First-principles data

Compound	Space group	System	Theory	Computed direct band gap [eV]
CdMg₂O₃	P3̄m1, No. 164	-	HSE12	4.250
CuAuRb₂Se₂	C2/m, No. 12	uniaxial [100] strain of -1%	DD-r2SCANH	3.178
ordered Ba₀.₂₅Sr₀.₅Ca₀.₂₅O	Cmmm, No. 65	-	HSE	4.297
ordered Sc₀.₅In₀.₅N	I4₁/amd, No. 141	-	HSE	2.790
CsPbIrH6	P3m1	-	DD-r2SCANH	3.852
ordered Zn₀.₅Mg₀.₅Se₀.₂₅Te₀.₇₅	R3m, No. 160	uniaxial strain ∥ [112̄0]: +2%, transverse dimensions constant	rSCAN	1.867
In₂LaKBr₆	R3, No. 146	with the lattice vectors of KYIn₂Br₆	HISS+SOC	4.266
CuLuO₂	P6₃/mmc, No. 194	(101̄0)-plane biaxial strain: -0.5%	PBEsol+D3(BJ)	2.437